According to r2SCAN+rVV10, Ba6Hf5S16 (I4/mmm, no. 139) has a shear modulus of 42 GPa and a Young's modulus of 106 GPa. At the r²SCAN level, GdCoIn5 (P4/mmm, no. 123) shows a shear modulus of 41 GPa and a Young's modulus of 104 GPa. At the r2SCAN+rVV10 level, TlSe-type thallium indium diselenide shows a shear modulus of 16 GPa and a Young's modulus of 42 GPa. According to r²SCAN, Na4SnSe4 (P-421c, no. 114) has a shear modulus of 10 GPa and a Young's modulus of 26 GPa. At the r²SCAN level, La3CO2 (Immm, no. 71) shows a shear modulus of 63 GPa and a Young's modulus of 161 GPa. According to r²SCAN, SrAg2GeS4 (I222) has a shear modulus of 18 GPa and a Young's modulus of 49 GPa. According to r2SCAN+rVV10, InTeS (P21/c, no. 14) has a shear modulus of 16 GPa and a Young's modulus of 42 GPa. At the r²SCAN level, SrCd2Cl6 (Pbcn) shows a shear modulus of 14 GPa and a Young's modulus of 36 GPa. At the r²SCAN level, Ti3SnC4 (Pm-3m, no. 221) shows a shear modulus of 164 GPa and a Young's modulus of 400 GPa. According to r2SCAN+rVV10, Ag16RhSn7Te8S16 (P1, no. 1) has a shear modulus of 12 GPa and a Young's modulus of 33 GPa. According to r²SCAN, titanium phosphide (TiP) (P63/mmc, no. 194) has a shear modulus of 98 GPa and a Young's modulus of 241 GPa. At the r²SCAN level, Mn2ZnN (Cmcm) shows a shear modulus of 76 GPa and a Young's modulus of 184 GPa. According to r²SCAN, Y3GeS2 (Immm, no. 71) has a shear modulus of 58 GPa and a Young's modulus of 142 GPa. At the r²SCAN level, Ni2HfGe (Cmcm, no. 63) shows a shear modulus of 71 GPa and a Young's modulus of 189 GPa. At the GGA-PBEsol level, LaRuSi3 (I4mm, no. 107) shows a shear modulus of 67 GPa and a Young's modulus of 171 GPa. According to r²SCAN, ordered Ga0.5Al0.5Sb (R3m, no. 160) has a shear modulus of 34 GPa and a Young's modulus of 83 GPa. At the r2SCAN+rVV10 level, Ba4Zr3O10 (I4/mmm, no. 139) shows a shear modulus of 78 GPa and a Young's modulus of 199 GPa. According to r²SCAN, LiGdCu4 (F-43m) has a shear modulus of 31 GPa and a Young's modulus of 84 GPa. According to r2SCAN+rVV10, ScRhTe (F-43m) has a shear modulus of 53 GPa and a Young's modulus of 140 GPa. According to r2SCAN+rVV10, NiTiF6 (R-3, no. 148) has a shear modulus of 38 GPa and a Young's modulus of 82 GPa. According to r2SCAN+rVV10, delta-tungsten trioxide has a shear modulus of 43 GPa and a Young's modulus of 99 GPa. According to r²SCAN, MgPd2Au (I4/mmm) has a shear modulus of 49 GPa and a Young's modulus of 131 GPa. According to r²SCAN, AlI3Cl6 (C2/c, no. 15) has a shear modulus of 3 GPa and a Young's modulus of 7 GPa. At the r²SCAN level, Sr3MgZn7 (Cmcm) shows a shear modulus of 14 GPa and a Young's modulus of 38 GPa.